First-principles data

At the LAK level, a (100)-oriented PdAg2O2 surface (Immm) (film thickness 10.7 Å) (remark: doubtful: it includes the strain energy of another functional's geometry) shows a surface energy per unit area of 1.25 J m-2.
According to PET-OMAD-S (machine-learned potential), a (010)-oriented Zn4CaSrP4 surface (C2/m) (film thickness 6.0 Å) has a surface energy per unit area of 0.82 J m-2.
According to DFT (PBE), the (100) surface of orthorhombic NiGe (Pnma) (10.8 Å film) has a surface energy per unit area of 1.70 J m-2.
At the r2SCAN meta-GGA level, a (11-20)-oriented GaIn3N4 surface (R3m) (film thickness 6.9 Å) (remark: doubtful: it includes the strain energy of another functional's geometry) shows a surface energy per unit area of 1.45 J m-2.
At the r2SCAN meta-GGA level, a (10-10)-oriented RuScGe surface (P-62m) (film thickness 5.9 Å) (remark: doubtful: it includes the strain energy of another functional's geometry) shows a surface energy per unit area of 2.08 J m-2.
According to DFT (PBE), the (001) surface of ZnSnO3 (C2/m) (7.7 Å film) has a surface energy per unit area of 0.77 J m-2.
At the DFT (PBE) level, a (110)-oriented TaAlO4 surface (I41md) (film thickness 9.2 Å) shows a surface energy per unit area of 1.00 J m-2.
According to DFT-LDA, a (11-20)-oriented Al2GaInN4 surface (P3m1) (film thickness 6.5 Å) (remark: doubtful: it includes the strain energy of another functional's geometry) has a surface energy per unit area of 1.80 J m-2.